hafnium tantalum carbide (HfTa$_5$C$_6$) in C2/m was studied in LDA (VWN), where its electronic DOS in a window of about ±0.4 eV centered on the Fermi energy equals 0.305 states/eV per atom.